Simulation summary

interstitial O in amorphous Ga-Zn oxide (Ga:Zn = 1:5) by HSE06 (relaxed in HSE06) (remark: a learned potential made the glass; not checked against measurements, and a related check on crystals missed) → standard deviation over sites of the effective correlation energy U 0.48 eV
N on O's site in amorphous In-Ga-Zn oxide (In:Ga:Zn = 1:1:2) by HSE06 (relaxed in HSE06) (remark: a learned potential made the glass; not checked against measurements, and a related check on crystals missed) → standard deviation over sites of the effective correlation energy U 0.44 eV
substitutional nitrogen impurity (N_O) in amorphous InGaZnO₄ prepared by melt quenching at 3 K/ps by HISS (remark: a learned potential made the glass; not checked against measurements, and a related check on crystals missed; a single hole may be bound too weakly) → standard deviation over sites of the effective correlation energy U 0.65 eV
N on O's site in amorphous In-Zn oxide (In:Zn = 2:1) by r²SCAN (remark: a learned potential made the glass; not checked against measurements, and a related check on crystals missed; a single hole may be bound too weakly) → standard deviation over sites of the effective correlation energy U 0.54 eV
N on O's site in amorphous In-Ga-Zn oxide (In:Ga:Zn = 2:1:3) by HSE06 (relaxed in HSE06) (remark: a learned potential made the glass; not checked against measurements, and a related check on crystals missed) → standard deviation over sites of the effective correlation energy U 0.31 eV
O_i in a-In-Zn-O (In:Zn = 1:3) by HSE06 (relaxed in HSE06) (remark: a learned potential made the glass; not checked against measurements, and a related check on crystals missed) → standard deviation over sites of the effective correlation energy U 0.48 eV
N on O's site in amorphous In-Ga-Zn oxide (In:Ga:Zn = 2:1:1) by HSE06 (relaxed in HSE06) (remark: a learned potential made the glass; not checked against measurements, and a related check on crystals missed) → standard deviation over sites of the effective correlation energy U 0.59 eV
a-In-Ga-Zn-O (In:Ga:Zn = 3:1:1) containing an O_i defect by HSE06 (relaxed in HSE06) (remark: a learned potential made the glass; not checked against measurements, and a related check on crystals missed) → standard deviation over sites of the effective correlation energy U 0.39 eV